Calculated properties

Compound & Space group & Functional & Magnetization M [Bohr magnetons per atom] \\
\hline
Bi2S3 & R-3m & r2SCAN+D4 & 0.0 \\
WAl3 & C2/m & r²SCAN & 0.0 \\